Computed values

- rutile stannic oxide: HISS theoretical bandgap energy E_g from HISS 4.02 eV, theoretical HISS minimum direct gap minus fundamental gap 0.00 eV; vs experiment: band gap = 3.5 eV (approximate)
- monoclinic Hg3Sb2OF6 (C2): HISS theoretical bandgap energy E_g from HISS 3.39 eV, theoretical HISS minimum direct gap minus fundamental gap 0.05 eV
- orthorhombic TlInBr2 (Pmma): HISS theoretical bandgap energy E_g from HISS 1.93 eV, theoretical HISS minimum direct gap minus fundamental gap 0.17 eV